DFT results

Calculations on Bi₃S₆Sc (space group No. 11) with r2SCAN+rVV10 shifted to the HSE06 gap yield a calculated absorption onset energy minus bandgap of 0.42 eV, a direct absorption onset at α = 10 μm⁻¹ of 2.50 eV, an α_dir(589 nm) of 3.2 per μm and an ideal solar cell efficiency for a 0.5 μm thick absorber with direct absorption only of 18.7 %. Calculations on AuRbSe₃U (space group No. 63) with r2SCAN+rVV10 shifted to the HSE06 gap yield a long-wavelength index of refraction of 2.51, an ε_∞ of 6.32, a refractive index n (λ = 589 nm) of 2.86, a long-wavelength Δn of 0.336, a birefringence value (Δn) at λ = 589 nm of 0.738 and a direct absorption onset at α = 1 μm⁻¹ of 2.20 eV. Calculations on AcKS₄Sn (space group No. 11) with r2SCAN+rVV10 yield a 3p-projected electron count per K site in the occupied bands of 6.0, a mean energy of the filled potassium 3p states measured from the valence band edge of -13.03 eV, a 6d-projected electron count per Ac site in the occupied bands of 1.7, a 5f-projected electron count per Ac site in the occupied bands of 0.5, a mean energy of the filled actinium 5f states measured from the valence band edge of -2.85 eV and a 5s-projected electron count per Sn site in the occupied bands of 1.1. With r²SCAN, we obtain for AlAu₂CaGa (space group No. 119) a DOS at E_F with SOC of 0.43 per eV per atom. With r2SCAN shifted to the HSE06 gap, we obtain for Hf₂O₅S₂Tb₂ (space group No. 139) a long-wavelength index of refraction of 2.18, an ε_∞ of 4.77, a refractive index n (λ = 589 nm) of 2.25, a long-wavelength Δn of 0.000, a birefringence value (Δn) at λ = 589 nm of 0.006 and an Abbe number of 25. With r2SCAN+rVV10, we obtain for monoclinic F₆S an elastic constant C11 of 25.1 GPa, an elastic constant C12 of 5.4 GPa, an elastic constant C13 of 6.7 GPa, an elastic constant C22 of 28.1 GPa, an elastic constant C23 of 6.1 GPa and an elastic constant C33 of 25.5 GPa. With r2SCAN+rVV10, we obtain for Fr2KGaCl6 (space group Fm-3m) a 3p-projected electron count per K site in the occupied bands of 6.0, a mean energy of the filled potassium 3p states measured from the valence band edge of -11.30 eV, a 4s-projected electron count per Ga site in the occupied bands of 0.9, a mean energy of the filled gallium 4s states measured from the valence band edge of -7.01 eV, a 4p-projected electron count per Ga site in the occupied bands of 1.6 and a 3p-projected electron count per Cl site in the occupied bands of 5.6. Calculations on Ga₄IrLa₂Ni₃ (space group No. 115) with r²SCAN yield a ρλ along the worst axis of 29.7 ×10⁻¹⁶ Ω m². Calculations on Br₈NOs₂ (space group No. 12) with r2SCAN+rVV10 shifted to the HSE06 gap yield a long-wavelength index of refraction of 3.76, an ε_∞ of 14.2, a refractive index n (λ = 589 nm) of 1.95, a long-wavelength Δn of 1.890, a birefringence value (Δn) at λ = 589 nm of 2.220 and a direct absorption onset at α = 1 μm⁻¹ of 0.86 eV. Calculations on Na3Ce2HfS6 (space group C2/m) with r²SCAN yield a Drude plasma energy ħΩ_p of 1.38 eV, an RMS Fermi velocity of 1.94 ×10⁵ m/s, a ρλ of 53.1 ×10⁻¹⁶ Ω m², a smallest intraband plasma frequency of 1.08 eV, a maximum plasma frequency of 1.55 eV and a resistivity scaling figure of merit ρλ for the best axis of 43.2 ×10⁻¹⁶ Ω m². With r²SCAN, we obtain for Co₂NiSi (space group No. 119) a DOS at the Fermi level of 0.73 per eV per atom. With r²SCAN, we obtain for Sc4CP2 (space group Pbam) an elastic constant C44 of 68.6 GPa, an elastic constant C55 of 70.2 GPa and an elastic constant C66 of 71.9 GPa. With r²SCAN, we obtain for SmScSi (space group I4/mmm) a B_0 of 75 GPa. Calculations on AlCrF₆ (space group No. 148) with HSE06 yield a calculated energy gap of 5.62 eV. With r²SCAN, we obtain for Mg4PdPt2Ag (space group R-3m) a modulus of rigidity of 31.0 GPa, an elastic modulus of 84.8 GPa, a transverse contraction ratio of 0.37, a theoretical density of 9.06 g/cc, a bulk modulus of elasticity of 108 GPa and an A^U of 7.1. With r2SCAN+rVV10, we obtain for In4SbAs3 (space group P-43m) a B_0 of 56 GPa.